LC-ωPBE-D3(BJ)/SMD//B3LYP-D4 predicts that the oxidative attack of HO2⁻ on the Si–Si bond of the SiF3–SiH3 cluster model of Si in water (3 further explicit waters, etchant at 1 mol/L, multistep oxidation) (remark: this method missed its lab check) has a Gibbs energy of the fourth transition state relative to the separated reactants (Si-O forms, Si-Si breaks, O-O breaks and H transfer, 25 °C) of 7.1 kJ/mol.
ωB97M-V/C-PCM//B3LYP-D4 gives the wet-etch step in which H2SO4 in water breaks the Zr-O bond of the ZrO2 cluster model Zr(OH)3-OZr(OH)3 (3 further explicit waters, etchant at 1 mol/L, its parts already together, a path on which the metal first binds the new group) (remark: this method missed its lab check; includes the metal's uptake of water; the metal may hold too few waters; forms with a further bridge, which can be much lower, were left out) a Gibbs energy of the fourth transition state relative to the separated reactants (Zr-O breaks, 25 °C) of -139.9 kJ/mol and a Gibbs energy of the product complex relative to the separated reactants (25 °C) of -149.3 kJ/mol.